First-principles data

Formula, Space group, System, Theory, Remark, Result
ZrNbTa₂SiGe, "Imm2, No. 44", -, GAM, -, "N(E) within ~0.4 eV of E_F 0.472 states/eV per atom; energy of mixing ΔE_mix (reference states: ZrNbTa₂Ge₂ and ZrNbTa₂Si₂, both in space group P4mm) 6.069 meV per atom"
Fe-Ni compound Fe₃Ni, "R-3m, No. 166", "neutral vacant Ni site, 32-atom cell", PBEsol, -, N(E) within ~0.4 eV of E_F 1.028 states/eV per atom; near-E_F spin polarization -28.32 %; total spin magnetic moment of the cell 63.93 μB; largest single-site spin moment (m_max) 2.519 μB
zinc (Zn), "R-3m, No. 166", "Cd at a substitutional site (site 1 of 2), 8.33% Cd", r2SCAN+SOC, doubtful: the result may owe much to the strain of another method's geometry, N(E) within ~0.4 eV of E_F 0.192 states/eV per atom
titanium palladium germanide (TiPdGe), "P31m, No. 157", "Ru substituting for Pd, 1 in 9", r2SCAN+SOC, "doubtful: the average over energy may be far from the value at the Fermi level itself, and can even change the other way", N(E) within ~0.4 eV of E_F 0.597 states/eV per atom
Cr-Mn-Pd compound Cr₂MnPd₉, "P4/mmm, No. 123", "Cu substituting for Pd (site 3 of 4), 1 in 36", r2SCAN, -, N(E) within ~0.4 eV of E_F 1.112 states/eV per atom; near-E_F spin polarization 32.26 %; largest single-site spin moment (m_max) 4.310 μB
Ca-Ga-Al compound Ca₅Ga₂Al, "Fmmm, No. 69", "neutral vacant Ca site (8-fold site), 32-atom cell", PBEsol, -, N(E) within ~0.4 eV of E_F 0.898 states/eV per atom
cadmium mercury oxide (Cd₂HgO₃), "R-3m, No. 166", -, PBEsol, -, N(E) within ~0.4 eV of E_F 0.221 states/eV per atom
Ag-Al compound Ag₅Al₂, "P-1, No. 2", "Ga substituting for Al, 1 in 8", PBEsol, -, N(E) within ~0.4 eV of E_F 0.276 states/eV per atom